Re₄W₃Zr₅Si₆(111) slab in Amm2 | r2SCAN | specific surface energy: 2.63 J m-2
Mg4Zn2As2Te3 in I-4m2, (118) surface | r2SCAN+rVV10 | specific surface energy: 0.56 J m-2
VTa₃N₄(40-41) slab in P-6m2 | r2SCAN | specific surface energy: 3.13 J m-2
ordered LaGa₀.₅Al₀.₅O₃(11-20) slab in R-3 | r2SCAN | specific surface energy: 1.32 J m-2